We ran BLYP on a Mn substitutional on W (MnW) in B1 W2 [I4/mcm] (25% Mn) and found that its density of states within about 0.4 eV of the Fermi level is 0.574 states/eV per atom, its spin polarisation near the Fermi level is -10.23 %, its net spin moment of the cell is 1.762 μB and its largest spin moment on one atom is 1.842 μB.
When neutral interstitial Cu (Cuᵢ) in Al1 Cu2 Hf1 [P6₃/mmc] (32-atom cell) is calculated with AM05, the density of states within about 0.4 eV of the Fermi level is 0.349 states/eV per atom.
We ran HSE06 on O substituting for N (site 4 of 4) in TaNb2N3 [Imm2] (1 in 12) and found that its density of states within about 0.4 eV of the Fermi level is 0.096 states/eV per atom.
We ran PBEsol on a Zr substitutional on Hf (ZrHf) (site 2 of 2) in As1 Hf2 P1 [R3m] (1 in 26) and found that its density of states within about 0.4 eV of the Fermi level is 0.192 states/eV per atom.
When a Bi substitutional on Sr (BiSr) in Cu2 O3 Sr1 [Cmmm] (1 in 6) is calculated with PBEsol, the density of states within about 0.4 eV of the Fermi level is 0.314 states/eV per atom.
We ran HSE06 on a Fe substitutional on Cr (FeCr) in Cr1 Hf2 N4 Ti1 [I-4m2] (1 in 4) and found that its density of states within about 0.4 eV of the Fermi level is 0.244 states/eV per atom, its spin polarisation near the Fermi level is 7.39 % and its largest spin moment on one atom is 3.423 μB.
When La4YSn3 [I4/mcm] is calculated with HISS, the density of states within about 0.4 eV of the Fermi level is 0.817 states/eV per atom.
We ran PBEsol on Cr3 N7 Ti4 [I4mm] (remark: not the ground state) and found that its density of states within about 0.4 eV of the Fermi level is 0.529 states/eV per atom, its spin polarisation near the Fermi level is 22.46 % and its largest spin moment on one atom is 2.114 μB.
We ran SG4 on a neutral Ti-site vacancy (VTi) (site 2 of 3) in C4 Hf1 Si1 Ti6 [P-6m2] (48-atom cell) and found that its density of states within about 0.4 eV of the Fermi level is 0.461 states/eV per atom.
When neutral interstitial Sc (Scᵢ) in Ba1 Ir1 O6 Sc1 [P312] (27-atom cell) is calculated with HSE06, the density of states within about 0.4 eV of the Fermi level is 0.001 states/eV per atom, the net spin moment of the cell is 9 μB and the largest spin moment on one atom is 1.454 μB.
When a neutral Cu-on-Al antisite defect (CuAl) (next to 2 Al, 4 Cu, 3 Nb and 3 Ta) in Al2 Cu2 Nb1 Ta1 [Amm2] (36-atom cell) is calculated with r²SCAN+D3(BJ)+SOC, the density of states within about 0.4 eV of the Fermi level is 0.690 states/eV per atom.
We ran PBEsol on a P substitutional on O (PO) (site 8 of 9) in Ba2 O18 Ru7 [P-1] (1 in 18) and found that its density of states within about 0.4 eV of the Fermi level is 0.595 states/eV per atom, its spin polarisation near the Fermi level is -3.30 %, its net spin moment of the cell is 0.733 μB and its largest spin moment on one atom is 0.328 μB.
We ran LDA on Ag1 Ba2 Mg3 [R-3m] and found that its density of states within about 0.4 eV of the Fermi level is 0.884 states/eV per atom.
When Ga2 Y1 Zn2 [I4/mmm] is calculated with optB88-vdW (remark: doubtful: differences from other cells or methods may come from unequal k-meshes, smearings or other settings), the density of states within about 0.4 eV of the Fermi level is 0.263 states/eV per atom.
When a neutral Rh-site vacancy (VRh) (site 2 of 4) in La1 Mg3 Rh8 [Cm] (36-atom cell) is calculated with HISS, the density of states within about 0.4 eV of the Fermi level is 0.482 states/eV per atom.
We ran PBEsol on a Sc substitutional on Ta (ScTa) (14-fold site) in Ge4 Ta3 Zr2 [P2₁/c] (1 in 12) and found that its density of states within about 0.4 eV of the Fermi level is 0.320 states/eV per atom.
We ran HSE06 on a Te substitutional on Sb (TeSb) in Ga3 N1 P1 Sb1 [C2] (1 in 5) and found that its density of states within about 0.4 eV of the Fermi level is 0.109 states/eV per atom.
When Au2 Mg4 Zn1 [R-3m] is calculated with r2SCAN, the density of states within about 0.4 eV of the Fermi level is 0.268 states/eV per atom.
We ran TM on Pb substituting for Al in CaAuAl2 [Cmcm] (1 in 16) and found that its density of states within about 0.4 eV of the Fermi level is 0.302 states/eV per atom.
We ran r²SCAN+rVV10 on Ti at a substitutional site (TiCr) (14-fold site) in Cr [Pm-3n] (1 in 32) and found that its density of states within about 0.4 eV of the Fermi level is 0.706 states/eV per atom.
We ran r²SCAN+D3(BJ)-ATM on a neutral Pd-site vacancy (VPd) (11-fold site) in Ge1 Pd5 Sn1 [P4/mmm] (28-atom cell) and found that its density of states within about 0.4 eV of the Fermi level is 0.234 states/eV per atom.
When Al3 Ni2 Ru2 Ti1 [Cm] is calculated with PBEsol (remark: doubtful: it relaxed to a cell whose proportions differ from the given one's by over 8%), the density of states within about 0.4 eV of the Fermi level is 0.453 states/eV per atom.
We ran HSE06 on Al1 Ga1 Pd1 Ru1 [F-43m] and found that its density of states within about 0.4 eV of the Fermi level is 0.279 states/eV per atom.
When Nb4WC2N3 [P3m1] is calculated with HSE06, the density of states within about 0.4 eV of the Fermi level is 0.232 states/eV per atom, the shear modulus (Hill average) is 210.6 GPa, the Young's modulus (Hill average) is 522.3 GPa, the elastic constant C11 is 621.3 GPa, the elastic constant C12 is 208.3 GPa and the elastic constant C13 is 140.4 GPa.
When Ca2Pt2SiGe [P21] is calculated with r2SCAN, the density of states within about 0.4 eV of the Fermi level is 0.261 states/eV per atom, the shear modulus (Hill average) is 17.64 GPa, the Young's modulus (Hill average) is 49.56 GPa, the energy of mixing from CaPtSi and CaPtGe in the P213 structure is -3.927 meV/atom, the Poisson's ratio (Hill average) is 0.405 and the longitudinal speed of sound in a polycrystal is 3.905 km/s.
We ran r2SCAN on Al10 Cu4 Ru1 [I4/mmm] and found that its density of states within about 0.4 eV of the Fermi level is 0.353 states/eV per atom.
We ran r2SCAN on Ag12 Ga1 Sn3 [P4/mmm] and found that its density of states within about 0.4 eV of the Fermi level is 0.292 states/eV per atom.
We ran HSE06 on an As substitutional on vanadium (As_{V}) in A15 V₃Pd [Pm-3n] (1 in 24) and found that its density of states within about 0.4 eV of the Fermi level is 0.792 states/eV per atom.
We ran HSE06 on a neutral Zr-site vacancy (VZr) (site 3 of 3) in Hf1 P4 Zr3 [P3m1] (32-atom cell) and found that its density of states within about 0.4 eV of the Fermi level is 0.296 states/eV per atom.
When a neutral Ge-on-Mo antisite defect (GeMo) (next to 10 Si) in Ge1 Mo2 Si7 W2 [P4mm] (48-atom cell) is calculated with PBEsol, the density of states within about 0.4 eV of the Fermi level is 0.212 states/eV per atom.
When Hf1 N5 Ti3 V1 [Cm] is calculated with HSE06 (remark: doubtful: a missing or small moment may come from starting with too little spin, or none), the density of states within about 0.4 eV of the Fermi level is 0.267 states/eV per atom.
We ran HISS on a Pb substitutional on In (PbIn) in B1 Ga1 In2 Sb4 [Pmm2] (1 in 8) and found that its density of states within about 0.4 eV of the Fermi level is 0.143 states/eV per atom.